Simulation summary

* Na2NiSiO4 (Pc): r2SCAN+U magnetization M 0.0 Bohr magnetons per atom
* monoclinic indium digermanate: HSE magnetization M 0.0 Bohr magnetons per atom